{"formula": "Ba2AuAs", "sg": "Immm", "xc": "DD-RSH-CAM", "computed band gap [eV]": 0.77}
{"formula": "MnPtCu2", "sg": "I4/mmm", "case": "(100) facet, 5.5 Å thick layer", "xc": "DFT (PBEsol)", "density of states within about 0.2 eV of the Fermi level [states/eV per atom]": 0.574, "spin polarisation near the Fermi level [%]": -24.98, "largest spin moment on one atom [μB]": 4.075}